* orthorhombic Hf3SiC in Cmcm, (110) surface plane, 9.7 Å film: r2SCAN specific surface energy 2.6 J/m^2
* Na2PtSe2 in Cmc21, (100) surface, 3.7 Å film: r2SCAN specific surface energy 0.7 J/m^2
* rhombohedral Sc2MgSe in R-3m, (11-20) surface plane, 9.0 Å film: LDA (remark: doubtful: it includes the strain energy of another functional's geometry) specific surface energy 1.1 J/m^2
* orthorhombic IrFe3 in Pmmn, (100) surface plane, 4.0 Å film: HSE06 (remark: doubtful: it includes the strain energy of another functional's geometry) specific surface energy 1.1 J/m^2
* trigonal WTaN in P31m, (10-10) surface plane, 4.5 Å film: optB88-vdW (remark: doubtful: it includes the strain energy of another functional's geometry) specific surface energy 2.7 J/m^2
* orthorhombic In2Ti in Cmmm, (010) surface plane, 13.1 Å film: BEEF-vdW (remark: doubtful: it includes the strain energy of another functional's geometry) specific surface energy 0.9 J/m^2
* rhombohedral IrBa in R-3m, (11-20) surface plane, 8.7 Å film: HSE06 (remark: doubtful: it includes the strain energy of another functional's geometry) specific surface energy 0.7 J/m^2
* tetragonal GaZnAu2La in I-4m2, (100) surface plane, 8.6 Å film: PET-OMat-S (machine-learned potential) specific surface energy 0.9 J/m^2
* tetragonal TaY4N5 in I4, (110) surface plane, 15.8 Å film: r2SCAN specific surface energy 1.9 J/m^2
* tetragonal Pt8Ir in I4/mmm, (110) surface plane, 17.6 Å film: MACE-MPA-0 (machine-learned potential) specific surface energy 2.0 J/m^2
* ScS in P63/mmc, (10-10) surface, 9.2 Å film: PBEsol specific surface energy 1.0 J/m^2
* tetragonal Pt8Nb in I4/mmm, (001) surface plane, 3.9 Å film: r2SCAN specific surface energy 2.2 J/m^2
* cubic PtGe2 (platinum digermanide) in Fm-3m, (110) surface plane, 10.6 Å film: HSE06 (remark: doubtful: it includes the strain energy of another functional's geometry) specific surface energy 0.8 J/m^2
* ScZr2In3 in Cmmm, (010) surface, 13.3 Å film: HSE06 (remark: doubtful: it includes the strain energy of another functional's geometry) specific surface energy 1.4 J/m^2
* monoclinic BiScS3 in P21/m, (100) surface plane, 18.3 Å film: BEEF-vdW (remark: doubtful: it includes the strain energy of another functional's geometry) specific surface energy 0.6 J/m^2
* trigonal BiGaCsH in P3m1, (11-20) surface plane, 6.8 Å film: AM05 (remark: doubtful: it includes the strain energy of another functional's geometry) specific surface energy 0.3 J/m^2